Within r2SCAN+rVV10, Mg2HfAs (space group Pbcm) is found to have a volume of 21.3 Å^3/atom. Within r2SCAN+rVV10, Zn₂AuSbO₆ (space group P4₂/mmc, no. 131) is found to have a volume of 12.7 Å^3/atom. Within r2SCAN+U, ZnNiO₂ (space group C2/m, no. 12) is found to have a volume of 9.4 Å^3/atom. Within r2SCAN+U+rVV10, CoHfSnO₆ (space group P1̄, no. 2) is found to have a volume of 11.5 Å^3/atom.